{"formula": "W adatom on a pseudomorphic monolayer of Pd on W(110)", "xc": "r2SCAN+rVV10", "remark": "not checked against measurements; the added element's arrangement is assumed", "Ea for hopping along the fast-diffusion direction [eV]": 0.720, "surface exchange barrier [eV]": 0.310}
{"formula": "individual W atom on the (100) surface of Cu", "xc": "RPBE", "remark": "the same calculation in r2SCAN+rVV10 missed its lab check on barriers; functionals disagree on its spin", "Ea for hopping along the fast-diffusion direction [eV]": 0.662, "surface exchange barrier [eV]": 0.501}
{"formula": "single adatom of Ru on a one-layer-thick WS2 sheet", "xc": "r2SCAN+rVV10", "remark": "this method missed its lab check on barriers", "Ea for hopping along the fast-diffusion direction [eV]": 0.986}
{"formula": "individual Co atom on the (110) surface of Mo", "xc": "GGA-PBEsol", "remark": "the same calculation in r2SCAN+rVV10 missed its lab check on barriers; functionals disagree on its spin", "Ea for hopping along the fast-diffusion direction [eV]": 0.538}
{"formula": "a single Mo adatom on one layer of pseudomorphic Pd on Ru(0001)", "xc": "RPBE", "remark": "not checked against measurements; functionals disagree on its spin; the added element's arrangement is assumed", "Ea for hopping along the fast-diffusion direction [eV]": 0.073}
{"formula": "a single Mo adatom on Co(0001) with Zr in a quarter of its top layer", "xc": "RPBE", "remark": "not checked against measurements; a lower route may have been missed; functionals disagree on its spin; the added element's arrangement is assumed", "Ea for hopping along the fast-diffusion direction [eV]": 1.060}
{"formula": "single Ru adatom on Ta(110) with Pd in a quarter of its top layer", "xc": "RPBE", "remark": "not checked against measurements; the added element's arrangement is assumed", "Ea for hopping along the fast-diffusion direction [eV]": 1.123, "surface exchange barrier [eV]": 1.012}
{"formula": "a single N adatom on bare TiN(111), ending in Ti", "xc": "rev-vdW-DF2", "remark": "the same calculation in r2SCAN+rVV10 missed its lab check on barriers; the program warned about an electronic state", "Ea for hopping along the fast-diffusion direction [eV]": 0.821}